Task: estimate the DFT-PBEsol result for the (010) surface plane of Y₂CoSi₂ [C2/m] (8.2 Å film).
Answer: magnetic moment 0.02 μB/atom

Task: estimate the DFT-r2SCAN result for a (101)-oriented film of NbRh (about 11 Å thick).
Answer: density of states within about 0.2 eV of the Fermi level 0.671 states/eV per atom

Task: estimate the DFT-r2SCAN result for the (101) surface plane of Co₂ZnAl₃ [P4/mmm] (5.5 Å film).
Answer: density of states within about 0.2 eV of the Fermi level 0.329 states/eV per atom, spin polarisation near the Fermi level 17.42 % and largest spin moment on one atom 1.398 μB

Task: estimate the DFT-HSE06 result for Mg₄SnTeSe₄ [Cm].
Answer: calculated band gap 2.21 eV

Task: estimate the DFT-PBEsol result for the (100) surface of Y3Ni2Si2 [Immm] (6.0 Å film).
Answer: surface energy 1.63 J/m2

Q: What does optB88-vdW give for the point defect Mo_Nb (site 1 of 3) in Nb₃V₂C₂N₃ [P3m1] (1 in 12)?
A: The density of states within about 0.4 eV of the Fermi level is 0.490 states/eV per atom.

Task: estimate the rVV10 result for VSn2S6 [R-3].
Answer: formation energy -0.59 eV/atom

Q: What does DFT-r2SCAN give for CsTlSe₂ [I4/mcm]?
A: The hole mass (harmonic mean over directions) is 0.660 m_e, the shear modulus (Hill average) is 10.56 GPa, the Young's modulus (Hill average) is 26.80 GPa, the elastic constant C11 is 32.85 GPa, the elastic constant C12 is 9.53 GPa and the elastic constant C13 is 7.57 GPa.